formula & space group & theory & result \\
\hline
Cl9Rb3V2 & P63/mmc & r²SCAN+U+rVV10 & me* (∥ ab) 2.4 m₀; effective mass of electrons along the crystallographic c axis 1.9 m₀ \\
C10H10Br2CdN2 & Pnnm & r²SCAN+rVV10 & effective mass of electrons along the crystallographic c axis 1.8 m₀; electron mass parallel to the a-axis 13 m₀; electron mass parallel to the b-axis 21 m₀ \\
H2PbS2 & Pm & DFT (r2SCAN) & electron mass parallel to the b-axis 0.18 m₀; electron mass parallel to the a-axis 0.21 m₀; conduction-band effective mass normal to the (001) plane 0.76 m₀ \\
Al2GeS4 & Cccm & DFT (r2SCAN) & electron mass parallel to the b-axis 0.37 m₀; electron mass parallel to the a-axis 1.5 m₀; effective mass of electrons along the crystallographic c axis 1.9 m₀ \\